Computed values

At the r²SCAN+SOC level, Ta2Ru3IrAl2 (P4mm) shows a D(E) averaged from about 0.2 eV below to about 0.2 eV above EF of 0.469 states/eV per atom.